Simulation summary

Crystal	Space group	Case	Theory	Remark	Result	experiment
PbSiC2	P3m1	-	DFT-PBE	doubtful: it includes the strain energy of another functional's geometry	formation energy per atom 0.84 eV per atom	-
PbK2GeO4	C2	-	DFT (LDA)	doubtful	harmonic average of the effective mass of holes over crystal directions 2.328 mₑ	-
Hf3S4Se2	P-3m1	-	DFT-r2SCAN	doubtful: it includes the strain energy of another functional's geometry	formation energy per atom -1.72 eV per atom	-
ZrNiTl2Te4	I-42m	-	DFT-PBEsol	-	theoretical E_g 0.00 eV	-
Co2Re2O7	R-3m	-	PBE+U	-	cell volume per atom 11.6 Å³/atom	-
Cd2SeTe	R3m	-	DFT-r2SCAN	-	formation energy per atom -0.64 eV per atom	-
stannic selenide	-	free-standing 2D crystal, biaxial strain ε_∥ = +0.5%	DFT-PBE	-	EA 5.29 eV	-
A15 RhNb3	-	+1.6% biaxial strain in (001), no Poisson relaxation	DFT-PBEsol	-	average nearest-neighbor distance ⟨d_NN⟩ 2.650 Å; shortest Nb–X distance (X in the first shell) 2.552 Å; maximum distance from Nb to its first-shell neighbors 3.168 Å	-
Ga2MnLa	P4/mmm	-	DFT-PBEsol	-	cell volume per atom 18.9 Å³/atom	-
LaH2F	P6/mmm	ε_[11-20] = -1%, uniaxial	PET-OMAD-S (machine-learned potential)	-	cell volume per atom 17.0 Å³/atom	-
cinnabar cadmium(II) telluride	-	using the HgTe cell parameters	DFT-PBEsol	-	second-order elastic constant C44 19.75 GPa; Poisson's ratio from the Hill-averaged bulk and shear moduli 0.276; v_L (polycrystal) 2.900 km s⁻¹; transverse sound velocity v_t of the polycrystalline aggregate 1.614 km s⁻¹; Θ_D (elastic) 172.3 K	unstrained CdTe (sphalerite, F-43m): Debye temperature = 164 K (0 K); unstrained CdTe (zincblende, F-43m): Poisson's ratio = 0.41, longitudinal speed of sound = 3.4 km/s (300 K), transverse speed of sound = 1.7 km/s (300 K)
Ti4CN3	Pm-3m	-	PET-MAD-S 1.6 (machine-learned potential)	without LO-TO splitting	top zone-centre optical mode 569 cm⁻¹	-
BiFe2LaO6	R32	-	CHGNet 0.3.0 (machine-learned potential)	-	second-order elastic constant C44 40.42 GPa; Poisson's ratio from the Hill-averaged bulk and shear moduli 0.342; v_L (polycrystal) 5.030 km s⁻¹; transverse sound velocity v_t of the polycrystalline aggregate 2.464 km s⁻¹; Θ_D (elastic) 356.0 K	-
WNbS3Te	P3m1	-	PBE+D3(BJ)	without LO-TO splitting	top zone-centre optical mode 419 cm⁻¹	-
W4SSe7	P3m1	ε_[11-20] = -3%, uniaxial	GFN1-xTB (tight binding)	doubtful	electron effective mass m* 0.63 mₑ	-
cubic LaAlO3	Pm-3m	+2% biaxial strain in the (111) plane	PBE+D4	doubtful	harmonic average of the effective mass of holes over crystal directions 0.932 mₑ	-
Heusler Co2MnSi	Fm-3m	-	DFT-r2SCAN	-	net magnetization 1.25 μB/atom	saturation moment per atom = 1.25 μB (L2_1 Heusler)
Pb4S2SeTe	P2/m	-1.5% biaxial strain in the (001) plane	revTPSS	-	energy difference ΔE with respect to the unstrained lattice 2.759 meV atom⁻¹; ⟨σ_∥⟩ (tension positive) -0.968 GPa	-
Nb2CaSe6	P42/mnm	-	DFT-PBE	-	theoretical E_g 0.00 eV	-
Mo3W2TaN6	P3m1	(11-20) plane strained biaxially by +1.5%	DFT-PBEsol	-	average DOS within approximately ±0.4 eV of the Fermi level 0.678 states/eV per atom; energy difference ΔE with respect to the unstrained lattice 6.626 meV atom⁻¹; ⟨σ_∥⟩ (tension positive) 6.123 GPa	-
AlGa3P3As	R3m	(11-20) plane strained biaxially by -1.5%	GFN1-xTB (tight binding)	-	energy difference ΔE with respect to the unstrained lattice 4.258 meV atom⁻¹; ⟨σ_∥⟩ (tension positive) -2.072 GPa	-
Al3Ga2P5	Imm2	-	HSE06@PBE	-	theoretical E_g 2.29 eV	-
Mo2W2Se5Te3	P3m1	ε_[11-20] = -1%, uniaxial	rev-vdW-DF2	doubtful: the gap is so narrow that the bands may be inverted	electron effective mass m* 0.66 mₑ	-
Zn2SrBaO2S2	Amm2	-2.25% biaxial strain in (001), no Poisson relaxation	DFT-PBEsol	-	theoretical E_g 2.13 eV	-